ωB97M-V/SMD//B3LYP-D4 with 12 explicit outer waters run on water-solvated [Ba(C2H4NO2)(OH)(H2O)6] complex, dodecahedral, singlet, ligand bound by 1 carboxyl O; ligand, in any protonation state: glycinate finished: Σq_IAO(outer H2O) = -0.17 e
ωB97M-V/SMD//B3LYP-D4 with 12 explicit outer waters run on aqueous [Fe(C4H14N3)(OH)(H2O)3]³⁺, octahedral, sextet, ligand bound by 2 amine N, protonated at amine N; ligand, in any protonation state: diethylenetriamine finished: Σq_IAO(outer H2O) = 0.51 e
ωB97M-V/SMD//B3LYP-D4 with 12 explicit outer waters run on Ir(C3H2O4)(H2O)4⁺ (aq), octahedral, singlet, ligand bound by 2 carboxyl O; ligand, in any protonation state: malonate finished: Σq_IAO(outer H2O) = 0.50 e
ωB97M-V/SMD//B3LYP-D4 with 12 explicit outer waters run on aqueous [MoO(C2O4)(OH)(H2O)2], octahedral, doublet, ligand bound by 2 carboxyl O; ligand, in any protonation state: oxalate finished: Σq_IAO(outer H2O) = 0.29 e
ωB97M-V/SMD//B3LYP-D4 with 12 explicit outer waters run on aqueous [TeOCl(OH)2(H2O)]⁻ ion, square-pyramidal geometry, spin singlet finished: Σq_IAO(outer H2O) = -0.32 e
ωB97M-V/SMD//B3LYP-D4 with 12 explicit outer waters run on water-solvated [NbOBr(OH)2(H2O)2] complex, octahedrally coordinated, singlet spin state finished: Σq_IAO(outer H2O) = 0.26 e
ωB97M-V/SMD//B3LYP-D4 with 12 explicit outer waters run on aqueous [Sn(C2H4NO2)(OH)4]⁻ ion, octahedral, singlet, ligand bound by 1 amine N and 1 carboxyl O; ligand, in any protonation state: glycinate finished: Σq_IAO(outer H2O) = -0.55 e
ωB97M-V/SMD//B3LYP-D4 with 12 explicit outer waters run on La(C6H6O7)(H2O)7⁺ (aq), capped square antiprismatic, singlet, ligand bound by 2 carboxyl O, protonated at alcohol O and carboxyl O; ligand, in any protonation state: citrate finished: Σq_IAO(outer H2O) = 0.27 e